DFT results

| crystal | case | method | shortest nonbonded H···Cu distance between adsorbate H and surface Cu [Å] | largest Ti-O bond length change upon adsorption [Å] |
|---|---|---|---|---|
| Ti(OtBu)4 adsorbed on bare Cu(111) | undissociated, 0.67 molecules/nm² | r²SCAN+rVV10 | 2.38 | -0.014 |